| Crystal | Symmetry | Method | Calculated Eg^dir [eV] |
|---|---|---|---|
| AcTeF | P4/nmm | DFT-HSE06 | 1.85 |